Calculated properties

When p-type conduction in Ni$_{2}$Sc$_{2}$O$_{7}$ [#227] is calculated with HSE06+SOC, the Seebeck coefficient at 300 K (doping 1e+18 per cm³) is 690 μV/K, the Seebeck coefficient at 300 K (doping 1e+19 per cm³) is 493 μV/K, the Seebeck coefficient at 300 K (doping 1e+20 per cm³) is 302 μV/K and the Seebeck coefficient at 300 K (doping 1e+21 per cm³) is 135 μV/K.
We ran r²SCAN on AuIrF$_{6}$ [#2] and found that its field gradient Vzz (Au) is -17.3 ×10²¹ V/m², its field gradient's asymmetry (Au) is 0.42, its quadrupole coupling size (Au) is 229 MHz, its highest NQR line (Au) is 118 MHz, its field gradient Vzz (Ir) is -27.3 ×10²¹ V/m² and its field gradient's asymmetry (Ir) is 0.82.
When cubic Ba$_{3}$SnO(110) on a trigonal SiO$_{2}$(10-10) substrate is calculated with r²SCAN+rVV10, the shortest distance across is 2.09 Å.
When Fr$_{2}$CuBrCl$_{6}$ [#139] is calculated with r²SCAN+rVV10 shifted to the HSE06 gap, the refractive index at 589 nm is 1.38.
When a substitutional tungsten impurity at the tantalum site in AlTaO$_{4}$ (aluminum tantalate) [#12] (under the most favorable growth conditions for the defect) is calculated with r²SCAN with HSE06 band edges, the formation energy with Fermi level in mid gap is -0.38 eV.
We ran GW (G0W0@r²SCAN) on LaMg$_{2}$TaN$_{4}$ [#31] and found that its computed least direct gap is 3.90 eV, its computed band gap with spin-orbit coupling is 3.64 eV and its computed least direct gap with spin-orbit coupling is 3.88 eV.
When NiRhIrPd [#99] is calculated with r²SCAN+SOC, the orbital moments (spins along c, Rh) is 0.015 μB, the orbital moments (spins along c, Ir) is 0.027 μB, the orbital moments (spins along c, Pd) is 0.028 μB, the orbital moments (spins along a, Ni) is 0.036 μB and the orbital moments (spins along a, Rh) is 0.012 μB.
We ran r²SCAN on La$_{2}$RuPt$_{3}$Ga$_{4}$ [#115] and found that its field gradient's asymmetry (La) is 0.15.
When BiI$_{3}$/In2Se3-tet bilayer is calculated with HSE06 with a spin-orbit shift, the computed lower sheet's gap is 1.504 eV and the computed upper sheet's gap is 2.035 eV.
When La$_{2}$RuIrB$_{2}$N$_{2}$ [#115] is calculated with r²SCAN, the field gradient Vzz (Ir) is 40.3 ×10²¹ V/m², the field gradient's asymmetry (Ir) is 0.00, the quadrupole coupling size (Ir) is 795 MHz and the highest NQR line (Ir) is 398 MHz.
We ran r²SCAN with HSE06 band edges on a substitutional iron impurity at the lithium site in LiPrO$_{2}$ [#14] (remark: further charges may be stable; 4f levels left out) and found that its transition level above valence band (+3/+2) is 0.64 eV.
When a substitutional fluorine impurity at the oxygen site in baddeleyite-type niobium oxynitride [#14] (chemical potentials set by the host's decomposition products) is calculated with r²SCAN with HSE06 band edges (remark: further charges may be stable), the formation energy with Fermi level in mid gap is -0.57 eV.
We ran r²SCAN+rVV10 on LiTl$_{3}$Np$_{2}$Se$_{6}$ [#12] and found that its nearest neighbours (Np–Se) is 2.82 Å, its nearest neighbours (Li–Se) is 2.87 Å and its nearest neighbours (Tl–Se) is 3.25 Å.
When Zr$_{2}$FePdBi$_{2}$ [#122] is calculated with HSE06+SOC, the undoped Seebeck coefficient (600 K) is -204 μV/K and the undoped Seebeck coefficient (900 K) is -134 μV/K.
We ran r²SCAN on La$_{2}$Pt$_{3}$Zn$_{5}$ [#72] and found that its field gradient's asymmetry (La) is 0.28.
When tetragonal CuGaS$_{2}$(110) on a rhombohedral GeTe(11-20) substrate is calculated with r²SCAN+rVV10, the work of separation is 0.46 J/m².
We ran r²SCAN on the 193Ir Mössbauer parameters of Hf$_{5}$Fe$_{4}$Ir [#123] and found that its quadrupole splitting (Ir) is -1.37 mm/s, its field gradient Vzz (Ir) is -8.50 ×10²¹ V/m² and its field gradient's asymmetry (Ir) is 0.54.
We ran r²SCAN+SOC on Sr$_{3}$In$_{4}$Pb [#63] (remark: The undoped crystal's own electrons and holes change the coefficient by 10 μV/K or more up to 10²⁰ per cm³ at 300 K, up to 10²¹ at 600 K and up to 10²¹ at 900 K, and the second set's often at heavier doping and lower temperature too. Those values hang on the overlap, and on giving electrons and holes the same relaxation time. r2SCAN can close a real gap. HSE06 gives these bands no gap) and found that its undoped Seebeck coefficient (b, 300 K) is 1 μV/K, its undoped Seebeck coefficient (b, 600 K) is 0 μV/K and its undoped Seebeck coefficient (b, 900 K) is -1 μV/K.
We ran r²SCAN on the 193Ir Mössbauer parameters of VIrSi [#187] and found that its quadrupole splitting (Ir) is 2.05 mm/s, its field gradient Vzz (Ir) is 13.3 ×10²¹ V/m² and its field gradient's asymmetry (Ir) is 0.00.
When interstitial Ti in Ca2TiO4 [Pnma] (in the growth that favours it most) is calculated with r²SCAN with HSE06 band edges (remark: further charges may be stable), the formation energy with Fermi level in mid gap is 0.17 eV.
When a neutral vacancy on the platinum sublattice in PtAu [#164] (platinum-rich environment) is calculated with r²SCAN (remark: ends as Au on Pt's site beside a vacancy of Au), the defect formation energy is 0.37 eV.
We ran r²SCAN with HSE06 band edges on a substitutional lanthanum impurity at the barium site in BaMgO$_{2}$ [#129] (under the most favorable growth conditions for the defect) (remark: further charges may be stable) and found that its formation energy with Fermi level in mid gap is -0.94 eV.
When a substitutional tungsten impurity at the tantalum site in tetragonal double perovskite barium yttrium tantalate is calculated with r²SCAN with HSE06 band edges (remark: further charges may be stable), the zero phonon line (hole capture at charge 0) is 4.04 eV, the relaxation energy (hole capture at charge 0) is 0.95 eV, the mean phonon energy (hole capture at charge 0) is 84 meV, the emission peak if radiative (hole capture at charge 0) is 3.09 eV and the emission width at 300 K (hole capture at charge 0) is 0.69 eV.
We ran r²SCAN+SOC on Ti$_{6}$NiCu [#139] and found that its orbital moments (spins along [0 1 −0.07], Ni) is 0.031 μB.
We ran r²SCAN on Sr$_{3}$Ca$_{2}$Pt$_{2}$ [#12] and found that its field gradient Vzz (Pt) is 6.00 ×10²¹ V/m² and its field gradient's asymmetry (Pt) is 0.88.
We ran r²SCAN on Ta3V8Ir [R3m] and found that its field gradient Vzz (Ir) is -0.24 ×10²¹ V/m², its field gradient's asymmetry (Ir) is 0.00, its quadrupole coupling size (Ir) is 4.69 MHz and its highest NQR line (Ir) is 2.35 MHz.
We ran r²SCAN on Hf$_{2}$FeCoIr$_{2}$In$_{2}$ [#115] and found that its plasma frequency is 3.40 eV, its rms Fermi velocity is 4.94 ×10⁵ m/s, its resistivity times mean free path is 22.1 ×10⁻¹⁶ Ω m², its lowest plasma frequency is 3.34 eV, its highest plasma frequency is 3.42 eV and its resistivity times mean free path along best axis is 21.8 ×10⁻¹⁶ Ω m².
We ran r²SCAN on BaCrTeO6 [C2] and found that its widest phonon gap is 17 cm-1.
When I4/mcm Mo5Si3(110) on P3221 SiO2(01-11) is calculated with r²SCAN+rVV10 (remark: this method failed a lab check: work of separation), the work of separation is 1.55 J/m².
We ran r²SCAN+SOC on CaMnFeC$_{2}$ [#119] and found that its orbital moments (spins along c, Mn) is 0.017 μB, its orbital moments (spins along c, Fe) is 0.019 μB and its orbital moments (spins along a, Mn) is 0.016 μB.
When Cu$_{3}$TiO$_{4}$ [#12] is calculated with HSE06, the sizes of the largest moments within atomic spheres (Cu) is 0.73 μB and the sizes of the largest moments within atomic spheres (O) is 0.12 μB.
When the 197Au Mössbauer parameters of Ca$_{4}$Mg$_{3}$Au [#123] is calculated with r²SCAN, the quadrupole splitting (Au) is -0.51 mm/s, the field gradient Vzz (Au) is -4.79 ×10²¹ V/m² and the field gradient's asymmetry (Au) is 0.00.